DFT results

Crystal & Case & Theory & Remark & log10 of the rate in s⁻¹ at which a free site reacts over the barrier with the gas at 1 Torr, 25 °C & log10 of the rate in s⁻¹ at which a free site reacts over the barrier with the gas at 1 Torr, 250 °C & log10 of the rate in s⁻¹ at which a free site reacts over the barrier with the gas at 1 Torr, 600 °C & log10 k (k in s⁻¹) at 25 °C, starting from the adsorbed state & log10 k (k in s⁻¹) at 250 °C, starting from the adsorbed state & log10 k (k in s⁻¹) at 600 °C, starting from the adsorbed state \\
\hline
Si(111) covered by 1 ML H (one per top Si atom) & etch step (*Si)GeH2F + HF(g) → *SiH + GeH2F2(g) (HF breaking the last Ge-Si back bond), 1.15 nm² cell & transition-state theory on r2SCAN+rVV10 & this method missed its lab check on barriers & -18.9 & -9.7 & -4.7 & -15.6 & -3.8 & 2.5 \\